At the transition-state theory on rev-vdW-DF2//r²SCAN+rVV10 (no better than guessing on published processes) level, the initial uptake of tetrakis(dimethylamido)hafnium after the inhibitor pyrrole (100 Pa; a layer with a one-molecule gap in each cell wherever it stays) on bare W(110) versus amorphous Si3N4 with 4.3 NH2 and 4.3 NH per nm² (precursor at 10 Pa) (remark: this method missed its lab check on sticking probabilities; first steps on ideal surfaces, not a film's selectivity; one patch of a glass that a learned potential made; the slab has a lower form; this approach missed its lab check on selectivity; uptake on Si3N4 is rough; uptake on W(110) may be too low) shows an orders of magnitude by which uptake on W(110) is faster than on Si₃N₄ at 150 °C of 1.9, an orders of magnitude by which uptake on W(110) is faster than on Si₃N₄ at 250 °C of 1.5 and an orders of magnitude by which uptake on W(110) is faster than on Si₃N₄ at 350 °C of 1.3.